Computed values

Formula, System, Theory, Remark, "Zn 1s binding energy shift without final-state effects, relative to the Zn average in the defect-free film [eV]", "Zn 1s binding energy shift in the initial-state approximation, relative to the same atom without the defect [eV]"
amorphous phase of InGaZnO4 (270 K/ps quench), "Zn atom (bonded to 4 O; 2.55 Å from the defect) at interstitial H (charge -1; as a hydroxyl; nearest metals Zn at 2.5 Å, Ga at 2.6 Å, Zn at 2.6 Å, Ga at 2.8 Å and In at 2.8 Å)", DFT-r2SCAN, "not checked against measurements; a learned potential made the glass; it may ionize in a larger cell; metals trap two of the electrons, and in HSE06 such forms are almost never as stable as charge +1; without the cell's charged background, about 0.2 eV higher per unit of positive charge; with the core hole its sign may differ", 0.02, 0.12